Simulation summary

We ran RPBE//rev-vdW-DF2 on NHN* → NH* + N* on Rh(100) and found that its activation energy from the adsorbed reactant is 0.82 eV.
We ran rev-vdW-DF2 on the reaction Co(iPr-dad)2* → Co(CH3CH(CH3)NCHCNCH(CH3)CH3)(iPr-dad)* + H* on Si-terminated CoSi2(111) precovered with 16.1 Si per nm² (1.49 nm² cell, iPr-dad: 1,4-diisopropyl-1,4-diazabutadiene) (remark: this method missed its lab check on clean surfaces' barriers; the barrier may be too high, as the path starts above the reactants' lowest state) and found that its activation energy from the adsorbed reactant is 1.02 eV and its apparent activation energy relative to the gas-phase reactant is -0.58 eV.
When the reaction SiI3CH3* → CH3* + SiI3* on Si/Ti-terminated Ti5Si3(0001) is calculated with RPBE//rev-vdW-DF2 (remark: the program warned about an electronic state; it probably has a faster way to split; only an estimate, as no saddle converged; further bonds break past the saddle), the activation energy from the adsorbed reactant is 0.87 eV and the apparent activation energy relative to the gas-phase reactant is 0.51 eV.
We ran rev-vdW-DF2 on MoOBr2(a) → MoOBr(a) + Br(a) on Si-terminated Mo3Si(110) predosed to a coverage of 11.8 O atoms/nm² (slab cell with a surface area of 1.35 nm²) (remark: this method missed its lab check on clean surfaces' barriers; the surface itself rearranges; the layer rearranges into a higher form than its reference, and a lower one may exist; the layer has a lower arrangement that the search missed; the saddle has no imaginary mode on a rigid slab) and found that its activation energy from the adsorbed reactant is 0.18 eV.
When the loss of one H atom from adsorbed CH3CH(CH3)OH to the Ru(0001) surface, leaving CH3C(CH3)OH* and H*, at a chlorine precoverage of 5.9 atoms per nm² (slab cell with a surface area of 1.02 nm²) is calculated with r2SCAN+rVV10//rev-vdW-DF2 (remark: the same calculation in rev-vdW-DF2 missed its lab check on clean surfaces' barriers; the barrier may be too high, as the path starts above the reactants' lowest state; the barrier may be too low, as DFT didn't follow the whole path), the activation energy from the adsorbed reactant is 1.60 eV and the apparent activation energy relative to the gas-phase reactant is 0.41 eV.
When CH3OH(ads) → CH3O(ads) + H(ads) on acetylacetonate-covered Mo(321) (1.8 ligands/nm²) (1.67 nm² cell, acac: acetylacetonate) is calculated with optB88-vdW//rev-vdW-DF2 (remark: the same calculation in rev-vdW-DF2 missed its lab check on clean surfaces' barriers; the layer has a lower arrangement that the search missed), the activation energy from the adsorbed reactant is 0.53 eV and the Ea of the reverse step, with the products adsorbed apart as the reference is 2.27 eV.
When the reaction Ni(Me-amd)* → Ni(CH3NC(CH3)NCH2)* + H* on Al-terminated NiAl(100) (Me-amd: N,N'-dimethylacetamidinate) is calculated with r2SCAN+rVV10//rev-vdW-DF2 (remark: the same calculation in rev-vdW-DF2 missed its lab check; the barrier may be too low, as DFT didn't follow the whole path), the activation energy from the adsorbed reactant is 0.50 eV.
When the reaction Ru(C6H6)(chd)* → Ru(chd)* + C6H6* on Al-terminated RuAl(100) precovered with 22.3 Ru per nm² (1.61 nm² cell, chd: 1,3-cyclohexadiene) is calculated with optB88-vdW//rev-vdW-DF2 (remark: the same calculation in rev-vdW-DF2 missed its lab check on clean surfaces' barriers; the surface itself rearranges; an adsorbate's ring lies on the surface, and has nearly left its metal; it may split as it lands; the saddle has no imaginary mode on a rigid slab; the program warned about an electronic state; the search may have missed a lower arrangement of the layer; an earlier saddle may be higher), the activation energy from the adsorbed reactant is 0.04 eV.
When the reaction Zr(C2H5)Cl3* → Zr(C2H4)Cl3* + H* on Al-terminated D023-ZrAl3(110) is calculated with rev-vdW-DF2 (remark: this method missed its lab check; the barrier may be too low, as DFT didn't follow the whole path), the activation energy from the adsorbed reactant is 0.68 eV.
When the reaction SiH3N(CH3)2* → SiH2N(CH3)2* + H* on Co/Si-terminated CoSi(100) precovered with 3.4 N(CH3)2 per nm² (1.17 nm² cell) is calculated with r2SCAN+rVV10//rev-vdW-DF2 (remark: the same calculation in rev-vdW-DF2 missed its lab check on clean surfaces' barriers; the layer rearranges into a higher form than its reference, and a lower one may exist; it may split as it lands; the slab's lower magnetic state isn't used), the activation energy from the adsorbed reactant is 0.06 eV.
We ran RPBE//rev-vdW-DF2 on the reaction AlH(acac)* → AlH* + acac* on Al/Cu-terminated θ-CuAl2(101) (acac: acetylacetonate) and found that its activation energy from the adsorbed reactant is 0.86 eV.
When the loss of one H atom from adsorbed CF3CHO to the Ir(111) surface, leaving CF3CO* and H*, at an iodine precoverage of 2.9 atoms per nm² (slab cell with a surface area of 1.03 nm²) is calculated with rev-vdW-DF2 (remark: this method missed its lab check on clean surfaces' barriers; only an estimate, as no saddle converged), the activation energy from the adsorbed reactant is 0.10 eV and the Ea of the reverse step, with the products adsorbed apart as the reference is 0.62 eV.
We ran r2SCAN+rVV10//rev-vdW-DF2 on NH2NH* → NHNH* + H* on Pt(111) (remark: the same calculation in rev-vdW-DF2 missed its lab check) and found that its activation energy from the adsorbed reactant is 1.01 eV.
When the reaction NiCp(NO)* → Ni(NO)* + (Cp)* on Ni-terminated δ-Ni2Si(100) (axes b < a < c) precovered with 7.6 H per nm² (1.05 nm² cell) is calculated with r2SCAN+rVV10//rev-vdW-DF2 (remark: the same calculation in rev-vdW-DF2 missed its lab check on clean surfaces' barriers; the layer rearranges into a higher form than its reference, and a lower one may exist; the barrier may be too high, as the path starts above the reactants' lowest state), the activation energy from the adsorbed reactant is 1.49 eV.
We ran RPBE//rev-vdW-DF2 on the reaction Ni(Me-amd)2* → Ni(Me-amd)* + Me-amd* on Ni/Si-terminated NiSi(111) precovered with 5.2 Cl per nm² (1.54 nm² cell, Me-amd: N,N'-dimethylacetamidinate) (remark: the layer rearranges into a higher form than its reference, and a lower one may exist; the saddle has no imaginary mode on a rigid slab; the surface itself rearranges; the search may have missed a lower arrangement of the layer) and found that its activation energy from the adsorbed reactant is 0.03 eV.
When the reaction SiCl2OCH(CH3)2* → CH3CH(CH3)O* + SiCl2* on Si/Ti-terminated C54-TiSi2(131) (axes a < b < c) is calculated with rev-vdW-DF2 (remark: this method missed its lab check; the saddle has no imaginary mode on a rigid slab; the barrier may be too low, as DFT didn't follow the whole path), the activation energy from the adsorbed reactant is 0.54 eV.
When the reaction HfCp2(NH)* → HfCp2* + NH* on Hf/N-terminated HfN(100) is calculated with optB88-vdW//rev-vdW-DF2 (remark: the same calculation in rev-vdW-DF2 missed its lab check; an adsorbate's ring lies on the surface, and has nearly left its metal; the barrier may be far too high, as the path may not begin at the reactant's lowest pose), the activation energy from the adsorbed reactant is 2.10 eV.
When the reaction AlH(CH3)2* → Al(CH3)2* + H* on Al/Ir-terminated IrAl(110) precovered with 15.6 Ir per nm² (1.02 nm² cell) is calculated with r2SCAN+rVV10//rev-vdW-DF2 (remark: the same calculation in rev-vdW-DF2 missed its lab check on clean surfaces' barriers; a bond is so stretched that an adsorbate may be little more than its pieces; a pose with a barely broken bond is lower; an adsorbed state may be short-lived; it may split as it lands), the activation energy from the adsorbed reactant is 0.51 eV.
We ran r2SCAN+rVV10//rev-vdW-DF2 on the reaction H2* → 2 H* on Al-terminated Al3Ti(110) precovered with 3.6 N(CH3)2 per nm² (slab cell with a surface area of 1.4 nm²) (remark: the same calculation in rev-vdW-DF2 missed its lab check on clean surfaces' barriers; DFT didn't follow the whole path) and found that its activation energy from the adsorbed reactant is 0.51 eV, its Ea of the reverse step, with the products adsorbed apart as the reference is 1.24 eV and its apparent activation energy relative to the gas-phase reactant is 0.44 eV.
We ran rev-vdW-DF2 on CH2NCH2* → CH2NCH* + H* on the Al-terminated Ni2Al3(10-11) surface (remark: this method missed its lab check) and found that its activation energy from the adsorbed reactant is 0.74 eV.